Computed values

* bare β-Ga2O3 (010) surface, surface Ga atom (bonded to 3 O, and to Cl of the adsorbate; 0.3 Å below the adsorbate-free surface's top heavy atom; one of 5 alike) beside reacted TaCl5 (split into Cl4Ta (on Ga and O) and Cl (on Ga)), 0.73 nm⁻² coverage: r2SCAN ΔSCF on r2SCAN+rVV10 geometries (remark: its lab check passed, but had no case like this; the surface is metastable, as it has a lower form; its calibration, in a metal, may not carry over; other products may be lower) Ga 2p3/2 core ionization energy (relative to the vacuum level of the surface with no adsorbate, calibrated using one experimental peak) 1123.37 eV